Simulation summary

Task: estimate the WC result for a freestanding sheet of NiClI (remark: doubtful).
Answer: E_vac − E_VBM 4.8 eV

Q: What does LAK give for a freestanding sheet of Sb₂SeTe₂ (biaxial strain ε_∥ = +3%) (remark: doubtful)?
A: The E_vac − E_VBM is 5.1 eV.

Task: estimate the r2SCAN meta-GGA result for a freestanding sheet of GeAsSe.
Answer: E_vac − E_VBM 5.9 eV

Task: estimate the DFT (PBEsol) result for a freestanding sheet of CdMnCl₄ (uniaxial strain of -1% in the sheet plane, transverse to the shortest primitive vector).
Answer: E_vac − E_VBM 6.2 eV

Task: estimate the DFT (PBEsol) result for a freestanding sheet of SnGeS₂Se₂ (uniaxially strained by -1% along a shortest lattice vector).
Answer: E_vac − E_VBM 5.7 eV

Q: What does DFT-LDA give for a freestanding sheet of germanium selenide?
A: The E_vac − E_VBM is 4.4 eV.

Q: What does DFT (PBEsol) give for a sheet of Ge2SbScSe5 (remark: doubtful)?
A: The E_vac − E_VBM is 4.8 eV.

Task: estimate the DFT (PBE) result for a freestanding sheet of tin disulfide.
Answer: E_vac − E_VBM 6.8 eV